Simulation summary

bare TiN(100), MoOCl4 adsorbed on a full inhibitor layer of butanal (bound by butanal → C4H7O* + ½ H2; 5.6 per nm²), less one molecule per cell,, 1.78 nm² cell
functional: r2SCAN+rVV10
remark: its electronic state is in doubt; the adsorbed precursor is ionized, so this holds only at about one per cell
shortest Mo–H distance between the molecule and an inhibitor (Mo in the molecule, H in the inhibitor): 2.90 Å
z(Mo, precursor) − z(top heavy atom, undisturbed layer): 0.1 Å
Bader charge of the adsorbate: -0.83 e

bare Mo(110), MoO2Cl2 adsorbed on a full inhibitor layer of methanethiol (bound by MeSH → CH3S* + ½ H2; 7.8 per nm²), 1.54 nm² cell
functional: r2SCAN+rVV10
remark: the adsorbed precursor is ionized, so this holds only at about one per cell
shortest Mo–H distance between the molecule and an inhibitor (Mo in the molecule, H in the inhibitor): 2.99 Å
z(Mo, precursor) − z(top heavy atom, undisturbed layer): 2.9 Å
Bader charge of the adsorbate: -0.69 e